DFT results

Calculations on monoclinic PtMnSe4 (C2/m) with LDA yield a magnetic moment of 0.40 μB/atom. With HSE06, we obtain for orthorhombic ordered MgSe0.5S0.5 (Pca2_1) (2 + 2 superlattice) a mean atomic volume of 24.4 Å3/atom.